Calculated properties

| Formula | Space group | System | Method | Distance from F to its nearest atom (in the bulk) [Å] | Löwdin charge of F (in the bulk) [e] |
|---|---|---|---|---|---|
| Ta | Im-3m | F interstitial at the 1/2⟨111⟩ edge dislocation, b = 1/2⟨111⟩, line direction ⟨112⟩, slip plane (110), defect spacing of 8.0 Å along the line | DFT-PBEsol | 2.06 | -0.29 |